Within r²SCAN+rVV10, the reaction Ru(cymene)(chd·H)* + H2 → RuH(cymene)(chd·H)* + H* (with that H on an atom that held the fragment) on amorphous HfO$_{2}$ at an OH density of 6.7 per nm² on which Ru(cymene)(chd) has bound as O-Ru(cymene)(chd·H)* by taking H from a surface O-H* (surface cell area 1.19 nm²) (remark: one patch of a glass that a learned potential made) is found to have a partial charge of the reacting O atom at the transition state from Bader analysis of -1.17 e and a partial charge of the reacting Ru atom at the transition state from Bader analysis of 0.76 e.
Within transition-state theory on r²SCAN+rVV10, the reaction Mo(CO)6 → Mo(CO)5* + CO* at a full inhibitor layer of CF3COOH (bound by CF3COOH → C2O2F3* + ½ H2; 5.6 per nm²) on pristine (100) surface of TiN (surface cell area 1.78 nm², p = 10 Pa) (remark: not checked against measurements; a surface atom is drawn up, over an unknown barrier; from a constrained structure, not a true saddle; with estimated vibrations) is found to have an Arrhenius E$_{a}$ of the reaction from the adsorbed state at 250 °C of 4.56 eV, a base-10 logarithm of the Arrhenius A factor for reaction from the adsorbed precursor state in s⁻¹ at 250 °C of 10.6, a log10 of the surface reaction rate constant relative to the adsorbed state, k in s⁻¹, T = 250 °C of -33.3 and a log10 of the reactive sticking coefficient at 250 °C of -47.4.
The reaction OMe* + HfCl4 → Cl* + HfCl3(OMe) on OCH$_{3}$-functionalized α-cristobalite SiO$_{2}$(101) (4.9 groups nm⁻²) (surface cell area 1.63 nm²) was studied in HSE06-D3(BJ)//r²SCAN+rVV10 (remark: r2SCAN+rVV10 missed its lab check on barriers), where its transition-state energy relative to the adsorbed state equals 1.40 eV and its transition-state energy referenced to the reactants at infinite separation equals 0.35 eV.
HfCl4 adsorbed on a full inhibitor layer of (dimethylamino)dimethyl(octyl)silane (bound by SiMe2(nOct)(NMe2) → SiC12H28N* + ½ H2; 1.9 per nm²) on bare ruthenium(0001) (surface cell area 1.57 nm²) was studied in transition-state theory on r²SCAN+rVV10 (remark: not checked against measurements; it binds more strongly between the inhibitors; the inhibitors move aside, over an unknown barrier; with estimated vibrations), where its Arrhenius activation energy of molecular desorption at 250 °C equals 0.47 eV, its log10 of the attempt frequency for molecular desorption in s⁻¹ at 250 °C equals 16.5, its 150 °C rate constant for desorption as the intact molecule, as log10(k/s⁻¹) equals 10.8, its 250 °C rate constant for desorption as the intact molecule, as log10(k/s⁻¹) equals 11.9 and its 350 °C rate constant for desorption as the intact molecule, as log10(k/s⁻¹) equals 12.7.
MoCl5 adsorbed on a full inhibitor layer of 1-octanethiol (bound by OctSH → C8H17S* + ½ H2; 6.1 per nm²) on bare W(110) (1.48 nm² cell) was studied in rev-vdW-DF2//r²SCAN+rVV10 (remark: not checked against measurements; the adsorbed precursor is ionized, so this holds only at about one per cell), where its energy change on adsorption of the intact molecule (negative if bound) equals -0.78 eV.